Simulation summary

Crystal  Space group  Case  Theory  Dilatation ΔV/V [%]
trigonal GeSi$_{3}$C$_{3}$Sn  P3m1, No. 156  at 9 GPa  r2SCAN  -5.645
rhombohedral InPbTe  R$\bar{3}$m, No. 166  at 3 GPa  rev-vdW-DF2  -9.167
rhombohedral Pb$_{3}$HgMgTe$_{5}$  R3m, No. 160  at 2 GPa  PBE  -4.339
Ba2SnTiO6  P4/mmm  at 8 GPa  PBE  -4.748
GaB2N2P  P3m1  at 15 GPa  LDA  -6.125
rhombohedral Hf$_{5}$Al$_{2}$C$_{3}$  R$\bar{3}$m, No. 166  at 12 GPa  PBE  -6.734
trigonal PbCdS$_{2}$  P3m1, No. 156  at 4 GPa  r2SCAN  -7.836
tetragonal NaScO$_{2}$  I4$_{1}$/amd, No. 141  at 3 GPa  PBEsol  -2.325
PbTiN2  R-3m  at 2 GPa  PBE  -1.247
rhombohedral TaVCSi  R3m, No. 160  at 5 GPa  PBE  -2.496
trigonal barium disilicide  -  at 2 GPa  PBEsol  -3.300
tetragonal CoAgCu$_{2}$  P4/mmm, No. 123  at 5 GPa  PBE  -3.459
tetragonal SrSnTi$_{2}$Se$_{6}$  P4/mmm, No. 123  at 4.5 GPa  PBE  -6.031
trigonal KAuSeO$_{6}$  P312, No. 149  at 8 GPa  PBE  -12.41
trigonal PdAu$_{6}$AgIn$_{2}$  P3m1, No. 156  at 1 GPa  PBE  -1.016
CaMnSO2  P4/mmm  at 6 GPa  LDA  -3.873